Simulation summary

NH3 bound to hydroxylated monoclinic HfO2(001), areal density of bridging OH 7.6/nm², coverage 0.95 × 10¹⁴ cm⁻², molecular state / RPBE-D3//r²SCAN+rVV10 (remark: not checked against measurements) / E_slab+ads − E_slab − E_ads,free: -0.98 eV
MoO2Cl2 on the clean TiN(111) surface, Ti-terminated, coverage 1.08 per nm², reacted: split into MoO2Cl (on Ti) and Cl (on Ti), 1 Mo-Cl bond opened / r²SCAN+rVV10 (remark: this method missed its lab check; the slab's magnetism is unchecked; the slab's magnetism is probably much exaggerated; other products may be lower) / reactive adsorption energy relative to the gas-phase molecule (negative = exothermic): -9.27 eV
loss of one H atom from adsorbed W(CH3) to the W(110) surface, leaving W(CH2)* and H* / RPBE//rev-vdW-DF2 / forward activation barrier from the adsorbed reactant: 0.70 eV
the reaction SiClCH3* → SiCH3* + Cl* on Si-terminated Mo3Si(110) / r²SCAN+rVV10//rev-vdW-DF2 (remark: the same calculation in rev-vdW-DF2 missed its lab check) / forward activation barrier from the adsorbed reactant: 0.39 eV
(101)-oriented alpha-cristobalite SiO2 with 4.9 Q3 Si-OH surface sites per nm², gain peak (mostly the O-H stretch of hydrogen-bonded OH bonded to Si; the lower in wavenumber of 2 such) in the infrared difference spectrum (after less before, reacting groups only, field normal to the surface, 20 cm-1 line width) of the step O-SiH3* + H2O → O-SiH2(OH)* + H2 (earlier: SiH3(NiPr2) binds at O-H and loses NiPr2 as HNiPr2), cell area 1.6 nm² / r²SCAN+rVV10 (remark: such values missed their lab check in r2SCAN+rVV10; the product may have lower forms) / band position (harmonic approximation): 3431 cm-1
Cu2O(100) with 5.6 bridging OH per nm² (a model of copper's native oxide), reaction O-H* + Ru(EtCp)(dmpd) → O-Ru(dmpd)* + EtCpH (Ru(EtCp)(dmpd) = (2,4-dimethylpentadienyl)(ethylcyclopentadienyl)ruthenium), 1.43 nm² cell / HSE06-D3(BJ)//r²SCAN+rVV10 (remark: r2SCAN+rVV10 missed its lab check on barriers; a higher saddle may lie on the way) / transition-state level, with the zero of energy at the separated reactants: 0.87 eV
N/ScSi(010) (adatom layer, Sc/Si-terminated surface, c < a < b), surface cell area 1.16 nm² / rev-vdW-DF2 (remark: not checked against measurements; the surface itself rearranges) / mean formation energy per adsorbate at 14.6 per nm², against N2(g): -1.42 eV / mean formation energy per adsorbate at 15.5 per nm², against N2(g): -1.39 eV
the reaction SiF2CH3* → CH3* + SiF2* on Si-terminated MnP-type RhSi(011) (axes b < a < c) / rev-vdW-DF2 / C–Si distance in the transition state, breaking bond: 2.18 Å / imaginary frequency of the transition state (magnitude, rigid slab): 94 cm-1 / net adsorbate charge at the transition state from Bader analysis: -0.07 e / E_ZPE(TS) − E_ZPE(IS): -0.02 eV
a-InGaZnO4 (low density, 5.53 g/cc), O atom (bonded to 1 Ga and 2 Zn; 3.81 Å from the defect) at interstitial H (charge +1; as a hydroxyl; nearest metals Ga at 2.5 Å, In at 2.7 Å, In at 2.7 Å, In at 2.8 Å and Zn at 3.1 Å) / DFT (r2SCAN) (remark: not checked against measurements; a learned potential made the glass; without the cell's charged background, about 0.2 eV higher per unit of positive charge; with the core hole its sign may differ) / O 1s binding energy shift in the initial-state approximation, relative to the O mean in the pristine film: 0.03 eV / initial-state O 1s core-level shift (CLS) from the same atom's binding energy in the pristine structure: 0.09 eV
free-standing Hf0.5Zr0.5O2 slab (parent phase: polar orthorhombic Pca21, orientation: (011), cation layers: 8), polar axis along c, alternating Hf and Zr planes, 3 NH3 adsorbed per 37 Å² surface cell on each side / one-shot HSE06 on r²SCAN+rVV10 orbitals and geometries (remark: not checked against measurements; some molecules are loosely bound and turn easily; sensitive to the arrangement of H; the k-mesh can miss a band edge) / electron affinity E_vac − EC (bulk EC, surface with positive bound polarization charge): -0.22 eV / electron affinity E_vac − EC (bulk EC, surface with negative bound polarization charge): 0.71 eV
substitutional N at one Se site next to a vacant Se site in the same Se plane of freestanding single-layer 2H-WSe2 / rev-vdW-DF2 (remark: not checked against measurements) / neutral defect formation energy referenced to N2 gas and solid Se: 3.67 eV
S_Se in free-standing monolayer 2H-MoSe2 / rev-vdW-DF2 / most stable charge state for EF at midgap: 0.00 e
reaction Rh(EtCp)(chd)* → Rh(EtCp)* + chd* on Rh(211), chd: 1,3-cyclohexadiene / r²SCAN+rVV10//rev-vdW-DF2 (remark: this method puts whole depositions too far uphill; the slab's lower magnetic state isn't used) / energy of reaction with all species adsorbed separately: -1.86 eV
gaseous MoOF2 / PBE0-D3(BJ) / Mo-F coordination bond length, from central Mo to ligand F: 1.873 Å / Mo-O coordination bond length, from central Mo to ligand O: 1.648 Å / IAO charge on the central Mo: 1.56 e / QTAIM charge on the central Mo atom: 2.15 e
cubic Nb (Im-3m, #229), Bi on Nb's site at the top of the slip by 1/2[1-11] on (110) / RPBE on r²SCAN geometries (remark: not checked against measurements) / E_seg at the site nearest the fault plane, negative for binding: -0.049 eV
the aqueous oxidation of the Ge-H bond of GeH(GeH3)2-H (a cluster model of germanium) by H2O2, 3 further explicit waters, etchant at 1 mol/L, one-step oxidation / PBE0-D3(BJ)/SMD//B3LYP-D4 (remark: this method missed its lab check; the change with temperature is unreliable; B3LYP-D4 and ωB97M-V disagree, so the saddle may be misplaced; ωB97M-V's barriers for Ge and SiGe are far above those from measured etch rates) / base-10 logarithm of the per-bond Eyring rate in s⁻¹ at 80 °C and an etchant concentration of 1 mol L⁻¹: -6.8